gaseous CrO2(OiPr)2, name: diisopropoxodioxochromium by binary-encounter-Bethe (BEB) theory on Hartree-Fock orbitals with an ωB97M-V threshold (remark: not checked against measurements; its ionization threshold is unsure) => total electron-impact ionization cross section at 12 eV 0.165 Å², total electron-impact ionization cross section at 15 eV 1.05 Å², total electron-impact ionization cross section at 20 eV 5.25 Å², total electron-impact ionization cross section at 30 eV 12.6 Å², total electron-impact ionization cross section at 50 eV 19.8 Å², total electron-impact ionization cross section at 70 eV 22.1 Å²